First-principles data

1. ordered Hf<sub>0.5</sub>Zr<sub>0.5</sub>Au (space group P4mm, #99): r2SCAN+SOC electronic density of states near the Fermi level (within about 0.4 eV) 0.491 states/eV per atom
2. olivine cobalt(III) phosphate, As on the P site, doped with 12.5% arsenic: mBEEF (remark: not the ground state; doubtful: the moment doesn't fit the electron count, so bands are partly filled on this k-mesh) total magnetization of the cell 29.15 μ_B, maximum spin magnetic moment on a single atom 3.051 μ_B
3. MgTiTa<sub>2</sub>O<sub>8</sub> (space group C2, #5), neutral Ta vacancy (8-fold site), 48 atoms/cell: DFT (LDA) computed maximum gap around the Fermi energy 2.691 eV, computed energy separation between the highest filled and lowest empty states 0.000 eV
4. FeCo<sub>5</sub>B<sub>2</sub> (space group P2<sub>1</sub>, #4): DFT-PBEsol atomic volume 9.1 Å3/atom
5. ordered Ba<sub>1.5</sub>Ca<sub>0.5</sub>CoNaN (space group Fmmm, #69): DFT-PBEsol bulk modulus B 48 GPa
6. CsAu<sub>3</sub>S<sub>2</sub> (space group P-3m1, #164), P on the S site, substitution level 1/12: DFT (r2SCAN) total magnetization of the cell 1 μ_B, maximum spin magnetic moment on a single atom 0.293 μ_B
7. MoNiP (space group Pnma, #62), vanadium on the Mo site, substitution level 1/8: DFT (r2SCAN) (remark: doubtful: it includes the strain energy of another functional's geometry) ΔE<sub>sub</sub> -0.87 eV
8. LaFeCoAsN (space group Cmc2<sub>1</sub>, #36): hybrid DFT (HSE06) (remark: doubtful) computed band gap 0.00 eV
9. LaTaGe (space group P4/nmm): DFT (r2SCAN) computed band gap 0.00 eV
10. HgZn<sub>2</sub>S<sub>3</sub>(11-20) slab (space group P3m1, #156), t<sub>film</sub> = 9.7 Å: DFT (r2SCAN) computed band gap 1.86 eV
11. CoPt<sub>3</sub>(110) slab (space group Pmmm, #47), t<sub>film</sub> = 6.6 Å: DFT (LDA) net magnetization 0.76 μ_B/atom
12. AgAlSeS (space group I2<sub>1</sub>2<sub>1</sub>2<sub>1</sub>, #24): WC CBM effective mass 0.18 m₀
13. Ta4Se3S3 (space group Pm): HISS+SOC atomic volume 18.8 Å3/atom
14. CoAsO<sub>4</sub>(110) slab (space group Imma, #74), t<sub>film</sub> = 10.0 Å: DFT (LDA) ionization potential (IP) 6.31 eV
15. BeGaSiN<sub>3</sub> (space group Cc, #9): DFT (r2SCAN) atomic volume 9.3 Å3/atom
16. AuAsTe(010) slab (space group Cm, #8), t<sub>film</sub> = 4.0 Å: mBEEF electronic density of states near the Fermi level (within about 0.2 eV) 0.488 states/eV per atom
17. Ta<sub>5</sub>VPt<sub>2</sub> (space group P-4m2, #115), Pd on the Pt site, substitution level 1/8: DFT (r2SCAN) lattice constant a 5.135 angstrom, c lattice constant 5.077 angstrom, average distance from the dopant site to its 12 nearest neighbors 2.863 angstrom, relative change in volume per atom 0.005 %
18. Ca<sub>3</sub>MgPd<sub>8</sub> (space group Cm, #8), neutral Mg antisite on the Pd site (site 3 of 4), 36 atoms/cell: DFT-PBEsol electronic density of states near the Fermi level (within about 0.4 eV) 0.502 states/eV per atom
19. MnGaAlO<sub>4</sub> (space group Cmcm, #63): r2SCAN+rVV10 (remark: not the ground state) computed maximum gap around the Fermi energy 0.909 eV, computed energy separation between the highest filled and lowest empty states 0.909 eV
20. B2 IrAl (space group Pm-3m, #221), Sc on the Ir site, substitution level 1/16: r2SCAN+D3(BJ) ΔE<sub>sub</sub> 2.03 eV
21. Co<sub>2</sub>PdNi (space group P-6m2, #187): DFT (LDA) electronic density of states near the Fermi level (within about 0.2 eV) 1.074 states/eV per atom, average v<sub>F</sub> 3.014 10⁵ m/s, spin polarization P close to the Fermi level -66.77 %, maximum spin magnetic moment on a single atom 1.691 μ_B
22. ordered PbS<sub>0.2</sub>Se<sub>0.8</sub> (space group I4/m, #87): DFT (r2SCAN) E<sub>f</sub> -0.68 eV/atom
23. Sr<sub>2</sub>CuSi(11-20) slab (space group R3m, #160), t<sub>film</sub> = 8.3 Å: hybrid DFT (HSE06) electronic density of states near the Fermi level (within about 0.2 eV) 0.514 states/eV per atom
24. ordered Cd<sub>0.25</sub>Hg<sub>0.25</sub>Zn<sub>0.5</sub>S (space group Pm, #6), Cu on the Cd site, substitution level 1/4: hybrid DFT (HSE06) computed maximum gap around the Fermi energy 0.843 eV, total magnetization of the cell 1 μ_B, maximum spin magnetic moment on a single atom 0.491 μ_B